Simulation summary

crystal  case  method  remark  result
gas-phase abstraction by OH from the cobalt complex Co(tmeda)Cl2, yielding Co(CH3N(CH2)CH2CH2N(CH3)CH3)Cl2 and H2O  tmeda: tetramethylethylenediamine  PBE0-D3(BJ)//ωB97X-D3(BJ)  the same calculation in ωB97M-V missed its lab check on transition metals' reaction enthalpies; spin-contaminated  reaction enthalpy at 298 K -130.3 kJ/mol
gas-phase addition of SiH2Cl2 to VOCl3 to form V(SiH2ClO)Cl4  -  PBE0-D3(BJ)//ωB97X-D3(BJ)  not checked against measurements  reaction enthalpy at 298 K 58.9 kJ/mol
the gas-phase protolysis WCl4F + HF → WCl3F2 + HCl  -  PW6B95-D3(BJ)//ωB97X-D3(BJ)  the same calculation in ωB97M-V missed its lab check on transition metals' reaction enthalpies; strong spin-orbit coupling is left out  reaction enthalpy at 298 K -11.0 kJ/mol
reaction of gaseous PtH(CH3)(cod) with BH3 to give PtH2(cod) and BH2CH3  cod: 1,5-cyclooctadiene  ωB97M-V//ωB97X-D3(BJ)  not checked against measurements  reaction enthalpy at 298 K -58.1 kJ/mol; Gibbs energy of reaction at 100 °C and 1 bar -65.4 kJ/mol; Gibbs energy of reaction at 200 °C and 1 bar -67.5 kJ/mol; Gibbs energy of reaction at 300 °C and 1 bar -69.6 kJ/mol; Gibbs energy of reaction at 400 °C and 1 bar -71.7 kJ/mol
gas-phase formation of WBrCl5 and HCl from WCl6 and HBr by protonolysis  -  CCSD(T)//ωB97X-D3(BJ)  the same calculation in ωB97M-V missed its lab check on transition metals' reaction enthalpies  reaction enthalpy at 298 K -2.8 kJ/mol
vapor-phase conversion of WBr5 to W((CH3)3CNH)Br4 by protonolysis with (CH3)3CNH2 (byproduct HBr)  -  PBE0-D3(BJ)//ωB97X-D3(BJ)  the same calculation in ωB97M-V missed its lab check on transition metals' reaction enthalpies; strong spin-orbit coupling is left out  reaction enthalpy at 298 K -15.0 kJ/mol
gas-phase reaction Ru(acac)2(CO) + SiH3NHSiH3 → RuH(N(SiH3)2)(acac)2(CO)  second reactant: a molecular model of an imide bridge; surface modeled: silicon nitride; acac: acetylacetonate  ωB97M-V//ωB97X-D3(BJ)  not checked against measurements; a species has a lower, rearranged form; the path may end in a higher isomer of the product  reaction enthalpy at 298 K 91.4 kJ/mol; Gibbs energy of reaction at 100 °C and 1 bar 166.4 kJ/mol; Gibbs energy of reaction at 200 °C and 1 bar 186.2 kJ/mol; Gibbs energy of reaction at 300 °C and 1 bar 205.7 kJ/mol; Gibbs energy of reaction at 400 °C and 1 bar 225.0 kJ/mol
gas-phase formation of SiH2IOOH and HI from SiH2I2 and H2O2 by protonolysis  -  ωB97M-V//ωB97X-D3(BJ)  -  reaction enthalpy at 298 K -15.2 kJ/mol; Gibbs energy of reaction at 100 °C and 1 bar -12.0 kJ/mol; Gibbs energy of reaction at 200 °C and 1 bar -11.4 kJ/mol; Gibbs energy of reaction at 300 °C and 1 bar -10.9 kJ/mol; Gibbs energy of reaction at 400 °C and 1 bar -10.5 kJ/mol